Calculations on ordered Hf0.25Zr0.75S2 (space group P1) with GFN1-xTB (tight binding) yield a volume of 21 Å³ per atom.
Calculations on Lu3NiGa5 (space group P-62m) (+0.5% uniaxial strain along [0001]) with DFT-PBE yield a volume of 19 Å³ per atom.
Calculations on ZrC12 (space group Fm-3m) with DFT-PBEsol yield a volume of 7 Å³ per atom.
Calculations on O8Ti3V (space group Cm) (-2% biaxial strain in the (001) plane) with MACE-MPA-0+D3(BJ) (machine-learned potential) yield a volume of 12 Å³ per atom.